Formula; Space group; Theory; Result
InCrO₂; R3̄m; PBEsol; "single-crystal elastic constant C13 64.68 GPa; single-crystal elastic constant C33 251.8 GPa; single-crystal elastic constant C44 35.34 GPa; largest on-site spin moment 2.468 μ_B; polycrystalline Poisson's ratio ν (Hill average) 0.312; polycrystalline longitudinal sound velocity 5.693 km s⁻¹"
V6AgNi; Pm-3; PET-OMat-S (machine-learned potential); incompressibility 173 GPa